PBE gives Ge11Sn in P3m1 (remark: without LO-TO splitting) a highest phonon wavenumber at q = 0 (without LO–TO splitting) of 272 cm-1.

vdW-DF-cx predicts that LiCdH2 in P4/mmm (at 10 GPa) has a V/N of 9.9 Å^3/atom.

r²SCAN predicts that Sr2HfTiO6 in Pmm2 (remark: doubtful) has a hole conductivity effective mass (directional harmonic mean) of 1.397 mₑ.

PET-OMat-S (machine-learned potential) gives RhCo4Ni in P3m1 (+1.5% strain applied along the [1-100] axis) a V/N of 11.6 Å^3/atom.